Simulation summary

| Compound | Method | Remark | Result |
|---|---|---|---|
| amorphous Se0.59Ge0.25Sb0.11Si0.05 | r2SCAN+rVV10 | a learned potential made the glass | mass per unit volume 4.537 g/cc; elastic modulus (E) 20.0 GPa; mean number of nearest neighbours 2.72; mean bond distance 2.460 Å; per-atom formation energy -0.207 eV atom⁻¹ |
| amorphous Se0.91Ga0.09 | r2SCAN+rVV10 | a learned potential made the glass | mass per unit volume 4.295 g/cc; elastic modulus (E) 13.5 GPa; mean bond distance 2.375 Å; per-atom formation energy -0.0544 eV atom⁻¹ |
| amorphous Fe0.56Co0.2B0.16Si0.08 | r2SCAN meta-GGA | a learned potential made the glass | mass per unit volume 7.335 g/cc; mean number of nearest neighbours 12.1; mean bond distance 2.476 Å; per-atom formation energy -0.0231 eV atom⁻¹ |
| amorphous Te-Se-Ge-Ag (30 at.% Se, 20 at.% Ge and 10 at.% Ag, balance Te) | r2SCAN+rVV10 | a learned potential made the glass | mass per unit volume 5.444 g/cc; elastic modulus (E) 23.5 GPa; mean number of nearest neighbours 3.02; mean bond distance 2.639 Å; per-atom formation energy -0.0260 eV atom⁻¹ |
| amorphous boron silicon oxynitride (B0.7Si0.3O0.825N0.55) | r2SCAN+rVV10 | a learned potential made the glass | mass per unit volume 2.121 g/cc; elastic modulus (E) 71.5 GPa; average number of nearest neighbors per cation 3.23; mean bond distance 1.510 Å; per-atom formation energy -1.89 eV atom⁻¹ |
| amorphous Co41Fe40B14Ta5 | r2SCAN meta-GGA | a learned potential made the glass | mass per unit volume 8.716 g/cc; mean number of nearest neighbours 12.3; mean bond distance 2.497 Å; per-atom formation energy 0.0230 eV atom⁻¹ |
| amorphous As25Sb25Se50 | r2SCAN+rVV10 | a learned potential made the glass | mass per unit volume 4.993 g/cc; elastic modulus (E) 19.8 GPa; mean number of nearest neighbours 2.57; mean bond distance 2.570 Å; per-atom formation energy -0.0864 eV atom⁻¹ |
| amorphous Fe0.77B0.15Nb0.08 | r2SCAN meta-GGA | a learned potential made the glass | mass per unit volume 7.548 g/cc; mean number of nearest neighbours 12.2; mean bond distance 2.541 Å; per-atom formation energy 0.0653 eV atom⁻¹ |